Simulation summary

According to RPBE//r²SCAN+rVV10, the reaction PH3(g) → PH2* + H* (dissociative adsorption; PH2 goes to the Si atom and H to the Ge atom) at two neighbouring rebonded atoms at a step's foot (bare Si and bare Ge) on Si(001)-(2×1):H surface with SB steps of the rebonded type, bare only at the reaction site (4.73 nm² surface cell) (remark: not checked against measurements) has an adsorption energy of the reactant before it reacts (negative values mean binding) of -0.82 eV and an energy change on going from the separated reactants to the product of -1.79 eV.

According to scalar-relativistic MP2, an isolated system of two neutral technetium atoms (lowest-energy state found, zero impact parameter, as a function of c.m. collision energy) (remark: not checked against measurements) has a minimum internuclear distance at a collision energy of 100 eV of 1.106 angstrom, a minimum internuclear distance at a collision energy of 300 eV of 0.902 angstrom, a minimum internuclear distance at a collision energy of 1000 eV of 0.679 angstrom and a minimum internuclear distance at a collision energy of 3000 eV of 0.4813 angstrom.